Simulation summary

WC-type MoN (space group P6̄m2)
functional: DFT (LDA)
remark: doubtful: it includes the strain energy of another functional's geometry
energy relative to the NiAs-type phase: 98.16 meV/atom

WN (space group P63mc)
functional: r2SCAN+rVV10
remark: doubtful: it includes the strain energy of another functional's geometry
energy relative to the NiAs-type phase: 129.9 meV/atom

CrSe (space group F-43m)
functional: DFT-r2SCAN
remark: doubtful: it includes the strain energy of another functional's geometry
energy relative to the NiAs-type phase: 154.7 meV/atom